| Crystal | Space group | Case | Functional | Remark | Result |
|---|---|---|---|---|---|
| La1 P1 Zn5 | P4/mmm, No. 123 | with the lattice vectors of LaPd5P | optB88-vdW | - | DOS within ~0.2 eV of E_F 0.523 states/eV per atom |
| Nb3 V1 | Cmcm, No. 63 | - | MVS | - | DOS within ~0.2 eV of E_F 1.382 states/eV per atom |
| Ga1 Pd2 Zr1 | P6_3/mmc, No. 194 | - | mBEEF | - | DOS within ~0.2 eV of E_F 0.570 states/eV per atom |
| Ca1 Ir1 La1 | P3m1, No. 156 | with the lattice vectors of SrLaIr | LDA+SOC | - | DOS within ~0.2 eV of E_F 0.550 states/eV per atom; avg. Fermi velocity v_F 3.107 10⁵ m/s |
| Cr5 Mo3 | P4/mmm, No. 123 | - | hybrid DFT (HSE06) | doubtful | DOS within ~0.2 eV of E_F 0.421 states/eV per atom |
| Pt2 S1 Se5 Ta1 | P3m1, No. 156 | 3 GPa | rVV10 | - | DOS within ~0.2 eV of E_F 0.330 states/eV per atom |
| Au2 Y1 | I4/mmm, No. 139 | - | optB88-vdW | - | DOS within ~0.2 eV of E_F 0.368 states/eV per atom; avg. Fermi velocity v_F 6.549 10⁵ m/s |
| C2 In1 Sn1 Ti4 | P-6m2, No. 187 | with the lattice vectors of Ti4InAlC2 | AM05 | - | DOS within ~0.2 eV of E_F 0.380 states/eV per atom |
| As1 O2 Y2 | I4/mmm, No. 139 | - | DFT (r2SCAN) | - | DOS within ~0.2 eV of E_F 0.152 states/eV per atom |
| Hf1 In1 Pd2 | P4/mmm, No. 123 | with the lattice vectors of Pd2InAl | hybrid DFT (HSE06) | - | DOS within ~0.2 eV of E_F 0.457 states/eV per atom; avg. Fermi velocity v_F 6.019 10⁵ m/s |
| C1 Co2 | Pnnm, No. 58 | -2.4% [100] uniaxial strain | DFT (LDA) | - | DOS within ~0.2 eV of E_F 0.888 states/eV per atom |
| As2 Ba2 Mn1 O2 Zn2 | I4/mmm, No. 139 | (001) plane strained biaxially by +1%, remaining dimensions unchanged | AM05 | - | DOS within ~0.2 eV of E_F 0.214 states/eV per atom; spin polarization near the Fermi level -58.89 %; maximum site-projected spin moment 4.218 μ_B |
| D022 ZrAl3 | - | - | DFT-PBEsol | - | DOS within ~0.2 eV of E_F 0.345 states/eV per atom; avg. Fermi velocity v_F 5.895 10⁵ m/s |
| Mg1 Mn2 Sc3 | P4/mmm, No. 123 | with the lattice vectors of MgSc3Ru2 | DFT (r2SCAN) | - | DOS within ~0.2 eV of E_F 1.130 states/eV per atom; spin polarization near the Fermi level -40.97 %; maximum site-projected spin moment 3.690 μ_B |
| Mg2 Pd3 Sb1 | P-3m1, No. 164 | - | hybrid DFT (HSE06) | - | DOS within ~0.2 eV of E_F 0.289 states/eV per atom |
| Nb3FeRh2 | P4/mmm | - | optB88-vdW | - | DOS within ~0.2 eV of E_F 1.026 states/eV per atom; spin polarization near the Fermi level -1.24 %; maximum site-projected spin moment 0.421 μ_B |
| Ni1 Ru2 | C2/c, No. 15 | - | hybrid DFT (HSE06) | - | DOS within ~0.2 eV of E_F 0.653 states/eV per atom |
| As2 La1 Sb2 Sr1 | Amm2, No. 38 | - | LDA+U | doubtful | DOS within ~0.2 eV of E_F 0.359 states/eV per atom |
| hcp Al | - | - | vdW-DF2 | - | DOS within ~0.2 eV of E_F 0.425 states/eV per atom; avg. Fermi velocity v_F 15.37 10⁵ m/s |
| Ag1 Sb2 | P-3m1, No. 164 | - | MS2 | - | DOS within ~0.2 eV of E_F 0.462 states/eV per atom |
| In1 Ni6 Sb1 | P-6m2, No. 187 | with the lattice vectors of Pd6InSb | DFT-PBEsol | - | DOS within ~0.2 eV of E_F 1.204 states/eV per atom |
| Ti2Sn | P63/mmc | - | AM05 | - | DOS within ~0.2 eV of E_F 0.610 states/eV per atom |
| Zr4FePd | P4/mmm | - | DFT-PBEsol | - | DOS within ~0.2 eV of E_F 1.006 states/eV per atom; spin polarization near the Fermi level 0.09 %; arithmetic mean of the Voigt and Reuss shear moduli 40.47 GPa; E_VRH 110.0 GPa; single-crystal elastic constant C11 195.4 GPa; single-crystal elastic constant C12 77.74 GPa |
| Al2 Ga2 N1 Sb3 | R3m, No. 160 | - | DFT (LDA) | - | DOS within ~0.2 eV of E_F 0.184 states/eV per atom |